[HSE06] cubic ordered In0.25Al0.75P (space group P-43m), C dopant on a P site, atomically ordered alloy: shortest C–Al separation, defect charge -1 = 2.01 angstrom, off-center distance of the C dopant, charge state -1 = 0.03 angstrom